First-principles data

We ran HSE06 on r2SCAN geometries on a Zn atom (neighbours O at 1.89, 1.98 and 2.00 Å; nearest metal Ga at 2.78 Å; 2.04 Å from the defect) at an O vacancy (charge +1; the missing O was bonded to 1 Ga and 2 Zn; nearest metals Ga at 1.5 Å, Zn at 2.0 Å, Zn at 2.0 Å, Ga at 2.9 Å and Ga at 3.0 Å) in a-InGaZnO4 model prepared by cooling at 3 K/ps (remark: not checked against measurements; a learned potential made the glass; the isotropic part lacks core polarization; this form is never the stable one in HSE06) and found that its isotropic HFCC of ⁶⁷Zn is 86.0 MHz, its zinc-67 principal hyperfine parameter A of smallest magnitude is 78.0 MHz, its intermediate-magnitude principal value of the ⁶⁷Zn hyperfine tensor is 80.0 MHz and its ⁶⁷Zn hyperfine principal value (largest in magnitude) is 100 MHz.